DFT results

When K2Co(SeO4)2·2H2O (P-1, triclinic) is calculated with r²SCAN+U, the dNN(H–O) is 0.98 angstrom, the dNN(Se–O) is 1.63 angstrom, the dNN(Co–O) is 2.09 angstrom and the dNN(K–O) is 2.73 angstrom.